- KCNS, (010) surface slab, roughly 13 Å in thickness, outermost S sites occupied by Se: HSE06@PBE calculated minimum direct energy gap 5.144 eV
- trigonal RbGeO6I (P312), neutral Ge_i defect, 27-atom simulation cell: PBEsol+D3(BJ) calculated largest energy gap near the Fermi level 2.015 eV, calculated energy gap between occupied and unoccupied states 2.015 eV
- trigonal Zn2Au2LaMg (11-20) surface (P-3m1), 4.5 Å thick film: PET-MAD-S 1.6 (machine-learned potential) surface energy 1.1 J/m²
- cubic IrTa3 (Pm-3n), Mn_Ta defect, 1 of 24 replaced: mBEEF DOS within ~0.4 eV of EF 0.570 states/eV per atom, spin polarization near the Fermi level 7.24 %, net spin magnetic moment per cell 2.09 μ_B, highest spin magnetic moment among all atomic sites 3.067 μ_B
- orthorhombic ordered Ge0.75Si0.25 (010) surface (Pmc2_1), H-terminated 20.6 Å slab: HSE06 distance between the slab's top and bottom atomic planes, not counting H 18.14 Å, closest contact distance among atoms other than hydrogen 2.392 Å
- tetragonal Ba3O2 (110) surface (I4_1md), 8.2 Å thick film: TM WF 2.0 eV
- Mg6CoNiO8 (P4/mmm), neutral Mg vacancy (site 3 of 3), 32-atom cell, from the pure elements: PBEsol (remark: doubtful) ΔEf 4.8 eV
- trigonal SnMo2WS8 (P3m1), neutral Vac_Mo defect (site 2 of 2), 36-atom simulation cell: HSE06 DOS within ~0.4 eV of EF 0.045 states/eV per atom
- triclinic Sn2TlAgCl6 (P1), neutral Vac_Sn defect (6-fold site), vs. pure elements, 30 atoms/cell: PET-OMAD-S (machine-learned potential) ΔEf 1.6 eV
- monoclinic CoRu8Mo5 (Cm): r2SCAN a 22.65 Å, b 2.720 Å, unit-cell parameter c 6.397 Å
- tetragonal Zn9CuRu2 (P4/mmm), neutral Vac_Ru defect, 48-atom simulation cell: r2SCAN DOS within ~0.4 eV of EF 0.382 states/eV per atom
- tetragonal Ga2CuRh2MnTi2 (P-4m2), neutral Rh_Cu defect, vs. pure elements, 32 atoms/cell: PBEsol ΔEf -1.2 eV
- BiSeO3Cl (P212121), Te substituting for Se, 1 in 4: mBEEF (remark: doubtful: it includes the strain energy of another functional's geometry) ΔE_sub -0.8 eV
- tetragonal Al6PtSr (P4/mmm), neutral Vac_Pt defect, vs. pure elements, 32 atoms/cell: rVV10 (remark: doubtful: it includes the strain energy of another functional's geometry) ΔEf 3.7 eV
- rhombohedral MgTe (R-3m): r²SCAN+D4 (remark: doubtful: it includes the strain energy of another functional's geometry) E_form -1.0 eV per atom [expt.: MgTe (wurtzite (B4), P63mc): formation enthalpy -208 kJ/mol, or -1.08 eV/atom (298 K)]
- tetragonal V3Te2 (I4/mmm), 2D slab, 3-layer slab: LDA DOS within ~0.2 eV of EF 0.744 states/eV per atom
- monoclinic CuGdS2 (110) surface (P2_1/c), 9.3 Å thick film: PBEsol surface energy 0.7 J/m²
- orthorhombic MoTi2C3 (Pnma), Ta_Ti defect (site 1 of 2), 1 of 16 replaced: r2SCAN DOS within ~0.4 eV of EF 0.328 states/eV per atom
- cubic NbTiPb2O6 (Fm-3m), In_Pb defect, 1 of 8 replaced: PBEsol ΔE_sub 0.0 eV
- monoclinic BeP2 (C2/c): HSE06 calculated energy band gap 1.5 eV
- NbS2H (R3m), sheet, 1 layer: HSE06+D3 energy of cleavage 0.3 J/m²
- orthorhombic MoNbTa6 (Cmmm), W_Mo defect, 1 of 4 replaced: r2SCAN DOS within ~0.4 eV of EF 1.196 states/eV per atom
- LaOBr, (101) surface slab, roughly 14 Å in thickness, outermost La sites occupied by Y: PBEsol mean nearest-neighbour (NN) spacing 2.564 Å, z_max − z_min of the atomic positions 12.85 Å, substituent–host NN distance in the slab 2.045 Å
- orthorhombic Ti2ZrBa3O9 (Amm2), neutral Vac_O defect (next to 2 Ti), vs. pure elements, 30 atoms/cell: r2SCAN ΔEf 6.2 eV